Calculated properties

Formula & Space group & Functional & Electron effective mass [mₑ] \\
\hline
ordered Ba0.5Ca0.5P2O6 & P2_1/c, monoclinic & r2SCAN & 0.54 \\
Cs2UI4Br2 & P-1 & r2SCAN+U & 48.00 \\